| crystal | space group | functional | remark | Fermi-surface average of vF [10⁵ m/s] |
|---|---|---|---|---|
| VPd intermetallic | P4/nmm | r2SCAN+D3(BJ)+SOC | doubtful | 2.916 |
| ZrAu2Al | Fm-3m | PBEsol | - | 6.964 |